Computed values

formula & symmetry & system & functional & remark & result & experiment \\
\hline
Ag3Sb & Pmmn & (100) surface, slab: large & BEEF-vdW, on RPBE's structures & - & BEEF-vdW adsorption energy of OOH 3.55 eV & - \\
SnCo₅Fe₂ & No. 55 & - & DFT (r2SCAN) & - & bulk elastic modulus 170 GPa & - \\
ordered Ta₀.₅Nb₀.₅O₂ & No. 88 & - & hybrid DFT (HSE06) & - & net magnetization 0.00 μB/atom & - \\
Ru₂Mg₃Pr₄ & No. 10 & - & DFT (r2SCAN) & - & volume 27.2 Å3/atom & - \\
In₃SbS₆ & No. 11 & (101) surface & r2SCAN+rVV10 & - & E_surf 0.29 J/m² & - \\
Y₂CS & No. 194 & - & hybrid DFT (HSE06) & - & computed band gap 0.67 eV & - \\
Hf6N & P-31m & - & r2SCAN+rVV10 & - & bulk elastic modulus 135 GPa & - \\
Al₄Co₅Tc & No. 123 & - & DFT (r2SCAN) & - & mass density 7.06 g/cm³; ΔE vs. competing phases 59 meV per atom; cohesive energy 4.81 eV/atom; DOS at the Fermi level 0.36 per eV per atom & - \\
ZnBaAs₂O₇ & No. 14 & - & DFT (r2SCAN) & - & bulk elastic modulus 59 GPa & - \\
Al₉Sr₁₉N₉ & No. 12 & - & r2SCAN+rVV10 & the magnetic order is undecided & net magnetization 0.01 μB/atom & - \\
La₃AsS₆ & No. 36 & - & DFT (r2SCAN) & - & volume 27.6 Å3/atom & - \\
AlIn₂P₃ & No. 119 & - & DFT (r2SCAN) & - & volume 23.9 Å3/atom & - \\
Na₂MnS₂O₈ & No. 15 & - & r2SCAN+U & - & largest site-resolved magnetic moment 4.28 μB; saturation magnetisation μ_0M_s 0.00 T; energy change from FM to the most stable non-FM ordering -3 meV per magnetic atom & - \\
AgTlS & No. 62 & - & a search for surface states (r2SCAN) & a narrow gap among heavy atoms, without spin-orbit coupling & computed extension of empty surface states into the gap from the conduction band edge 0.00 eV; computed extent of occupied surface states into the band gap 0.00 eV; computed portion of the bandgap spanned by surface states 0.00 eV & - \\
Ge₂₃O₄₈C & No. 5 & - & r2SCANh & - & net magnetization 0.00 μB/atom & - \\
ordered InSb₀.₂₅As₀.₇₅ & No. 215 & - & DFT (PBEsol) & - & volume 29.8 Å3/atom & - \\
V₂O₅H₂ & No. 12 & - & r2SCAN+U+rVV10 & the magnetic order is undecided & net magnetization 0.22 μB/atom & - \\
Sr2CuZn2 & C2/m & (20-1) surface & DFT (r2SCAN) & on (20−1), next to Sr and Zn & EFS(H₂ dissociation, adjacent fragments, r²SCAN) -0.87 eV & - \\
CaAl2Si2-type Cd₂BaAs₂ & No. 164 & (0001) surface & DFT (r2SCAN) & - & E_surf 0.52 J/m² & - \\
manganese orthogermanate (Mn₂GeO₄) & No. 62 & - & r2SCAN+U & - & net magnetization 0.00 μB/atom & - \\
potassium tetrasilicate (K₂Si₄O₉) & No. 2 & - & hybrid DFT (HSE06) & - & computed minimum vertical gap between the valence and conduction bands 6.26 eV; mass density 2.26 g/cm³; ΔE vs. competing phases -11 meV per atom & K2Si4O9 (amorphous): density 2.387 g/cm³ \\
α-Sr2CrO4 & I4/mmm & - & DFT (r2SCAN) & - & largest site-resolved magnetic moment 1.59 μB; saturation magnetisation μ_0M_s 0.00 T; absolute spin polarisation at the Fermi level 0.00 %; energy change from FM to the most stable non-FM ordering -15 meV per magnetic atom & - \\
L12 Fe3Ga & Pm-3m & - & DFT (r2SCAN) & - & net magnetization 1.82 μB/atom & - \\
In₄Se₃S₂ & No. 11 & - & r2SCAN+rVV10 & - & formation energy per atom -0.64 eV/atom & - \\